Simulation summary

W(110) + 0.9 F nm⁻² (terrace), etch step *WO2 + *F → WO2F(g) (the W is an adatom, and takes F from the terrace), in-plane supercell area: 1.13 nm2 / r2SCAN+rVV10 (remark: not checked against measurements; a higher saddle may lie on the way) / activation barrier: 0.91 eV / reverse barrier (from the adsorbed products): 1.06 eV
a-InGaZnO (In:Ga:Zn = 3:1:2), O atom (neighbours Zn at 2.01 Å (which has 5 O), In at 2.06 Å (4 O), In at 2.10 Å (6 O); 2.47 Å from the defect) at an O vacancy holding one H (charge +1; as H on metal; the missing O was bonded to 3 In and 1 Zn; nearest metals Zn at 1.8 Å, In at 2.1 Å, In at 2.5 Å, In at 2.6 Å and Zn at 3.6 Å) / LAK on r2SCAN geometries (remark: such values missed their lab check; a learned potential made the glass) / quadrupole coupling C_Q of ¹⁷O: 3.79 MHz / field-gradient asymmetry η: 0.47